thermal-mode ALD of CoSi, step 1 Co(CH₂CHCH₂)(CO)₃, step 2 Si₃H₈, on the CoSi(100) growth surface with both Co and Si in the terminating layer (doses: 10 Pa for 2 s then 100 Pa for 10 s, with 5 s purges) was studied in a mean-field microkinetic model on RPBE//rev-vdW-DF2 (worse than guessing on published processes) (remark: this model missed its lab check; growth from the precursor alone may be false; the model has no sink for the precursor's carbon, so any that stays limits growth; no growth of CoSi, with solid C favoured; that may be false, as this functional puts deposition too far uphill; not yet steady), where its net Co GPC at 100 °C equals 0.0060 atoms/nm² and its net Si GPC at 100 °C equals 0.012 atoms/nm².